We ran DFT-r2SCAN on Ca4GaNbO8 (calcium gallium niobium oxide) in P21/c, no. 14 and found that its net magnetic moment μ is 0.00 μB per atom.
We ran DFT-r2SCAN on NiHf15O32 (nickel hafnium oxide) in P1, no. 1 and found that its shear modulus is 107 GPa and its elastic modulus is 275 GPa.
When the LuTiO3Br (001) surface in C2/m, no. 12 is calculated with band alignment (HSE06, as a correction to r2SCAN), the conduction-band discontinuity ΔEC relative to cubic SiC at the HSE06 level is 0.33 eV, the HSE06 hole injection barrier from cubic SiC is 1.68 eV and the lowest carrier injection barrier from cubic-phase SiC calculated with HSE06 for the lowest-energy facet is 0.33 eV.
We ran r2SCAN+rVV10 on intermetallic ZrIrIn in P-62m, no. 189 and found that its mean surface energy of the equilibrium morphology is 1.91 J m⁻², its Wulff area ratio A_{hkl}/A_total for the dominant form is 52 %, its equilibrium crystal shape (ECS) flatness is 1.206, its elongation of the Wulff shape is 1, its sphericity (Wulff construction) is 0.96 and its E_form (5 nm NP) is -0.448 eV/atom.
When a (011)-oriented surface of Zr3CuN (zirconium copper nitride) in Cmcm, no. 63 is calculated with DFT-r2SCAN, the specific surface energy is 1.92 J m⁻².
When Ca3PdGe3 (calcium palladium germanide) in Cmcm, no. 63 is calculated with DFT-r2SCAN, the shear modulus is 38 GPa and the elastic modulus is 95 GPa.
We ran r2SCAN+rVV10 on Cs2Se2 (cesium selenide) in Immm, no. 71 and found that its calculated direct band gap is 1.76 eV.
We ran DFT-r2SCAN on CoAl35As36 (cobalt aluminum arsenide) in P-3m1, no. 164 and found that its net magnetic moment μ is 0.00 μB per atom.